According to r2SCAN, PtZrHfSe₃STe₂ [Cm, No. 8] (remark: doubtful: it includes the strain energy of another functional's geometry) has a formation energy referenced to the Cm phases of Hf₂PtSe₃STe₂ and Zr₂PtSe₃STe₂ of -1.310 meV per atom.